Computed values

Formula, Space group, System, Functional, Result
(1 0 3)-oriented Ag5Cu surface, P4/mmm, Ag5Cu termination above Ag5Cu, r2SCAN, WF 4.5 eV
(0 0 1)-oriented Ca2GaGeP surface, P2_1/m, Ca termination above Ge, r2SCAN+rVV10, surface energy γ 0.8 J/m²
Sc2Te5O13, P-1, "(001) surface, ending in Te (out of TeO) over O (out of TeO) and O", r2SCAN+rVV10, direction-averaged surface stress (tensile positive) 0.0 N/m
(10-10)-oriented Cr2Mn3Te8 surface, P-3m1, 2 Te termination above MnCr2, r2SCAN+rVV10, WF 5.2 eV